Simulation summary

formula  functional  remark  E$_d$ (hopping, easiest direction) [eV]
single Ru atom adsorbed on the Cu(111) surface at 1/4 ML Cl coverage  DFT (PBEsol)  not checked against measurements; the search for paths was incomplete; a lower route may have been missed; a lower site may have been missed; the adatom is metastable, as it's lower once it enters or rearranges the surface; the added element's arrangement is assumed  0.426
P adatom on Ru(0001)  r²SCAN+rVV10  this method missed its lab check on barriers  0.492